Calculated properties

Compound & Space group & Case & Method & Remark & E$_{form}$ [eV] \\
\hline
MoReS$_{8}$W$_{2}$ & Imm2, no. 44 & Re$_{\mathrm{W}}^{0}$ defect, 24-atom cell, μ$_{i}$ = μ$_{i}$(pure element) & r2SCAN+rVV10 & doubtful: the cells may differ in a second way, such as a distortion that only some of them made, so their differences needn't come from the stated change & 1.69 \\
GaAlSeS & P3m1 & neutral S interstitial, 36-atom cell, from the pure elements & HSE06+D3(BJ) & doubtful: it includes the strain energy of another functional's geometry & 1.22 \\
CuGaSe$_{4}$Si & I$\bar{4}$, no. 82 & V$_{\mathrm{Si}}^{0}$ defect, 35-atom cell, μ$_{i}$ = μ$_{i}$(pure element) & GAM & - & 2.35 \\
Ge$_{3}$O$_{8}$Ti & P2/m, no. 10 & V$_{\mathrm{O}}^{0}$ defect (site 4 of 4), 48-atom cell, μ$_{i}$ = μ$_{i}$(pure element) & DFT (LDA) & doubtful: it includes the strain energy of another functional's geometry & 5.47 \\